- FRhSe$_3$Sr$_2$ (P2$_1$/c, #14): DFT (r2SCAN) net moment 0.0 μB per atom
- CaAlC2 (P-1): r2SCAN+rVV10 volume 13 Å³ per atom
- Cs3SiSe3 (C2/m): DFT (r2SCAN) density 4.07 g/cm³, energy above competing phases -4 meV/atom, cohesive energy 3.30 eV/atom
- Li3Cd4VS8 (P-4): DFT (r2SCAN) density 3.52 g/cm³, energy above competing phases 48 meV/atom, cohesive energy 3.31 eV/atom
- MnS$_4$Sc$_2$(001) slab (Imma, #74): DFT (r2SCAN) surface energy 0.7 J/m²
- B$_2$Be$_{19}$C$_9$ (P6$_3$mc, #186): DFT-PBEsol energy of formation -0.2 eV per atom
- Cu$_3$MoO$_6$ (Ia$\bar{3}$, #206): DFT (r2SCAN) energy of formation -1.2 eV per atom
- CuLuO$_3$ (R3c, #161): r2SCAN+U computed least direct gap 1.22 eV
- VSeF2 (P21/c): r2SCAN+U+rVV10 energy of formation -2.2 eV per atom
- YAu3O6 (C2/m): DFT (r2SCAN) energy of formation -1.1 eV per atom
- Ag2CuO(SeO3) (P-1): r2SCAN+rVV10 density 6.48 g/cm³, energy above competing phases 69 meV/atom, cohesive energy 3.65 eV/atom
- CoS$_6$Sc$_2$Sr (C2/m, #12): DFT (r2SCAN) computed band gap 0.0 eV